DFT results

- clean silicon (001) 2×1 surface with one gallium atom just beneath the site, reaction PH3(g) → PH2* + H* (dissociative adsorption) at the two atoms of one dimer (bare Si and bare Si), 2.36 nm² cell: transition-state theory on r2SCAN+rVV10 (remark: this method missed its lab check on barriers; the adsorbed state is at another site) log10 k (s⁻¹) for barrier crossing from the adsorbed state, 400 °C 7.5, log10 k (s⁻¹) for barrier crossing from the adsorbed state, 600 °C 8.6, log10 k (s⁻¹) for barrier crossing from the adsorbed state, 800 °C 9.3, log10 k (s⁻¹) for barrier crossing from the adsorbed state, 1000 °C 9.8